Computed values

rhombohedral Gd<sub>16</sub>Bi<sub>15</sub>AlO<sub>48</sub> (R3, #146)
functional: r²SCAN
E<sub>form</sub>: -2.49 eV atom⁻¹

orthorhombic V<sub>4</sub>Pd<sub>5</sub> (Immm, #71)
functional: r²SCAN
E<sub>form</sub>: -0.26 eV atom⁻¹

tetragonal Ba<sub>2</sub>SeO<sub>5</sub> (I4mm, #107)
functional: r2SCAN+rVV10
E<sub>form</sub>: -2.13 eV atom⁻¹

Li2SnSeS2 (Cmc21)
functional: HSE06
E<sub>form</sub>: -0.98 eV atom⁻¹

rhombohedral CaAl<sub>2</sub>As<sub>2</sub>O<sub>7</sub> (R32, #155)
functional: r²SCAN
E<sub>form</sub>: -2.50 eV atom⁻¹

full-Heusler Ru<sub>2</sub>TiSn
functional: r²SCAN
E<sub>form</sub>: -0.65 eV atom⁻¹

cubic Ca<sub>2</sub>Ta<sub>2</sub>O<sub>7</sub> (Fd-3m, #227)
functional: r²SCAN
E<sub>form</sub>: -3.32 eV atom⁻¹

cubic MgNi (Pm-3m, #221)
functional: r²SCAN
E<sub>form</sub>: -0.09 eV atom⁻¹

trigonal MgCd<sub>2</sub>O<sub>3</sub> (P-3m1, #164)
functional: HSE06
E<sub>form</sub>: -1.57 eV atom⁻¹

CaAgF5 (P-1)
functional: r²SCAN
E<sub>form</sub>: -2.44 eV atom⁻¹

cubic Laves phase CaNi<sub>2</sub>
functional: r²SCAN
E<sub>form</sub>: -0.12 eV atom⁻¹

ScGaO3 (P63cm)
functional: r²SCAN
E<sub>form</sub>: -2.97 eV atom⁻¹